Computed values

rhombohedral RbIrS2 (R3m, #160); HSE; calculated E_g^dir 2.475 eV
rhombohedral ordered MgSe0.25Te0.75 (R3m, #160); DD-r2SCANH+SOC; calculated bandgap energy 3.32 eV